{"formula": "PdZrWSe6", "case": "Se-site As (site 4 of 6) in a sheet, substituted fraction x = 1/18", "xc": "DFT (r2SCAN)", "remark": "doubtful: the result may have an error that comes from the set-up or the analysis", "mean distance from the doped site to its 3 nearest neighbours [Å]": 2.560}